Calculated properties

CaLaZnNbO$_6$ (space group P1, No. 1) was studied in PBEsol, where its E$_f$ equals -2.81 eV per atom.

TaSe$_2$H (space group R3m, No. 160) was studied in MS-PBEl (remark: doubtful: it includes the strain energy of another functional's geometry), where its E$_f$ equals -0.68 eV per atom.

Within N12, LaOSe2Te (space group P4/nmm, no. 129) is found to have an E$_f$ of -1.57 eV per atom.

CrRh$_4$ (space group I4/mmm, No. 139) was studied in MS-B86bl, where its E$_f$ equals -0.01 eV per atom.

Within r2SCAN+D3(BJ)-ATM, BaSr2CaSe2S2 (space group P2/m) is found to have an E$_f$ of -2.40 eV per atom.

ordered Cd$_{0.2}$Zn$_{0.8}$Se$_{0.2}$Te$_{0.8}$ (space group Imm2, No. 44) was studied in r2SCAN, where its E$_f$ equals -0.61 eV per atom.

Hf2Zr4TiVN4 (space group Imm2) was studied in PBEsol, where its E$_f$ equals -1.30 eV per atom.

Na$_4$BaAs$_2$ (space group R$\bar{3}$m, No. 166) was studied in WC, where its E$_f$ equals -0.59 eV per atom.

Within PBEsol, Ge6S2Se3Te (space group C2/m) is found to have an E$_f$ of -0.21 eV per atom.

Within LDA, Sc$_2$Ni$_2$Si (space group Immm, No. 71) is found to have an E$_f$ of -0.78 eV per atom.

Mg$_2$V$_2$O$_7$ (space group C2/m, No. 12) was studied in optB88-vdW (remark: doubtful: it includes the strain energy of another functional's geometry), where its E$_f$ equals -2.89 eV per atom. As measured, Mg2V2O7 (phase not stated) has a formation enthalpy of -2842.2 kJ/mol (298 K).

MgCd6O7 (space group Imm2) was studied in PBEsol, where its E$_f$ equals -1.23 eV per atom.

ordered ZrBr$_{2.5}$Cl$_{0.5}$ (space group Amm2, No. 38) was studied in rSCAN (remark: doubtful: it includes the strain energy of another functional's geometry), where its E$_f$ equals -1.79 eV per atom.

Within PBEsol, BaCu$_2$ (space group P6/mmm, No. 191) is found to have an E$_f$ of 0.03 eV per atom.

Within HSE06, InGa$_2$NAs$_2$ (space group Cm, No. 8) (remark: doubtful: it includes the strain energy of another functional's geometry) is found to have an E$_f$ of -0.21 eV per atom.

Nd2CuO4-type La$_2$PdO$_4$ was studied in RPA@r2SCAN, where its E$_f$ equals -2.75 eV per atom.